Computed values

r2SCAN run on ordered MgAl0.5Ga1.5O4 (R-3m) finished: theoretical direct band gap = 4.344 eV
LDA run on Pb3O4 (Pbam), +1.5% biaxial strain in the (100) plane, other dimensions held finished: theoretical direct band gap = 1.319 eV
HSE03 run on MgZnSe2 (P-4m2), at 4 GPa finished: theoretical direct band gap = 2.939 eV
B3LYP run on SrB2O4 (Cccm), on the lattice of CaB2O4 finished: theoretical direct band gap = 7.758 eV
HISS run on BSeCl (Amm2), uniaxial strain ∥ [010]: +2%, transverse dimensions constant finished: theoretical direct band gap = 3.379 eV
LDA run on GeTiO4 (Pmmm), using the GeSiO4 cell parameters finished: theoretical direct band gap = 1.678 eV
PBE0 run on ordered In0.75Al0.25P0.25As0.75 (Cm) finished: theoretical direct band gap = 1.646 eV
PBEsol run on NaBeP (P-6m2) finished: theoretical direct band gap = 1.515 eV